DFT results

## amorphous InGaZnO4, O atom (of a hydroxyl; neighbours Ga at 1.92 Å (which has 4 O), In at 2.22 Å (6 O); H at 0.975 Å; 0.97 Å from the defect) at interstitial H (charge -1; as a hydroxyl; nearest metals Ga at 2.4 Å, Zn at 2.7 Å, In at 2.7 Å, Ga at 2.9 Å and Ga at 3.0 Å)
HSE06 on r2SCAN geometries results
remark: such values missed their lab check; a learned potential made the glass; metals trap two of the electrons, and in HSE06 such forms are almost never as stable as charge +1; includes a lasting rearrangement of the glass; the sign means little, as η is near 1
¹⁷O QCC (C_Q): -5.72 MHz
electric field gradient asymmetry parameter: 0.92